When ordered MnSb0.25As0.75 (P-6m2) is calculated with r2SCAN meta-GGA (remark: doubtful: it includes the strain energy of another functional's geometry), the ΔE_mix vs. P63/mmc MnSb and P63/mmc MnAs is 26.32 meV atom⁻¹.